Calculated properties

Task: estimate the r²SCAN+rVV10 result for SrB4 (strontium boride) (P4/mbm) (spin-paired calculation).
Answer: D_calc 3.85 g/cm³, cohesive energy of the solid 5.83 eV atom⁻¹ and Fermi-level density of states 0.132 per eV per atom

Q: What does r²SCAN give for NiIrO4 (P2/c)?
A: The D_calc is 8.76 g/cm³, the cohesive energy of the solid is 4.77 eV atom⁻¹ and the Fermi-level density of states is 0.22 per eV per atom.

Task: estimate the r²SCAN+rVV10 result for Cs2Pb2Se3 (cesium lead selenide) (C2/c).
Answer: D_calc 5.98 g/cm³, energy relative to the most stable decomposition products 1 meV atom⁻¹ and cohesive energy of the solid 3.25 eV atom⁻¹

Q: What does r²SCAN+rVV10 give for AgHg2InS4 (silver mercury indium sulfide) (Cm)?
A: The D_calc is 6.27 g/cm³, the energy relative to the most stable decomposition products is 42 meV atom⁻¹ and the cohesive energy of the solid is 2.81 eV atom⁻¹.

Task: estimate the r²SCAN+rVV10 result for Sb4As3Se (Pm).
Answer: D_calc 6.39 g/cm³, energy relative to the most stable decomposition products 76 meV atom⁻¹, cohesive energy of the solid 2.88 eV atom⁻¹ and Fermi-level density of states 0.36 per eV per atom

Q: What does r²SCAN+rVV10 give for MgCd2ZnO4 (magnesium cadmium zinc oxide) (Imma)?
A: The D_calc is 7.05 g/cm³, the energy relative to the most stable decomposition products is 70 meV atom⁻¹ and the cohesive energy of the solid is 3.95 eV atom⁻¹.

Q: What does r²SCAN+rVV10 give for the Pb-Sn compound PbSn (F-43m)?
A: The D_calc is 7.14 g/cm³, the energy relative to the most stable decomposition products is 161 meV atom⁻¹, the cohesive energy of the solid is 3.12 eV atom⁻¹ and the Fermi-level density of states is 0.14 per eV per atom.

Q: What does r²SCAN+rVV10 give for IrAl31Bi16Sb16 (iridium aluminum bismuth antimonide) (C2)?
A: The D_calc is 5.40 g/cm³, the energy relative to the most stable decomposition products is 99 meV atom⁻¹ and the cohesive energy of the solid is 3.33 eV atom⁻¹.

Q: What does r²SCAN give for Ba2Ni6As5 (I4/mmm)?
A: The D_calc is 6.95 g/cm³, the energy relative to the most stable decomposition products is 37 meV atom⁻¹, the cohesive energy of the solid is 4.18 eV atom⁻¹ and the Fermi-level density of states is 0.66 per eV per atom.

Task: estimate the r²SCAN result for the Ti-Rh-Al compound Ti8Rh7Al15 (Imm2).
Answer: D_calc 5.58 g/cm³, energy relative to the most stable decomposition products -48 meV atom⁻¹, cohesive energy of the solid 5.15 eV atom⁻¹ and Fermi-level density of states 0.54 per eV per atom

Task: estimate the r²SCAN result for Ti8Pd24C (titanium palladium carbide) (I4/mmm) (spin-paired calculation).
Answer: D_calc 10.18 g/cm³, cohesive energy of the solid 4.92 eV atom⁻¹ and Fermi-level density of states 0.273 per eV per atom

Task: estimate the r²SCAN+U result for SrV4O8 (strontium vanadium oxide) (C2/m).
Answer: D_calc 3.93 g/cm³ and energy relative to the most stable decomposition products 86 meV atom⁻¹